First-principles data

Crystal, Symmetry, Case, Functional, Work function φ [eV], measured
Li2VN2, "P4_2/nmc, no. 137", (203) facet, r²SCAN, 2.4, -
GaTcO4, "I4_1md, no. 109", (100) facet, r²SCAN, 5.7, -
LiPt2Al, "I4/mmm, no. 139", (213) facet, r²SCAN, 4.2, -
TaMn, "P4/nmm, no. 129", (102) facet, r²SCAN, 4.5, -
Ca2AuRuO6, Imma, (110) surface, r²SCAN, 4.9, -
vanadium arsenide, "P6_3/mmc, no. 194", (010) facet, r2SCAN+rVV10, 5.1, -
TlAg2IO6, "R-3, no. 148", (10-14) facet, r2SCAN+rVV10, 6.4, -
BaB2C4, "C2, no. 5", (001) facet, r²SCAN, 2.1, -
NbVMn4, "F-43m, no. 216", (110) facet, r²SCAN, 4.0, -
AlB2-type niobium diboride, -, (11-22) facet, r²SCAN, 4.3, NbB2 (P6/mmm): work function 3.65 eV (thermionic emission)
ZrNiSi, "Pnma, no. 62", "(101) facet, no spin", r²SCAN, 3.4, -
NbCr2C2, P-3m1, "(0001) surface, no spin", GGA-PBEsol, 4.2, -
hexagonal Mn3Ge, P63/mmc, (30-31) surface, r²SCAN, 4.3, -
Mo2TcB2, "P4/mbm, no. 127", (201) facet, r²SCAN, 4.8, -
Fe4Ir, "I4/m, no. 87", (121) facet, r²SCAN, 4.9, -
MgSi, "P2_1/m, no. 11", (101) facet, r²SCAN, 3.2, -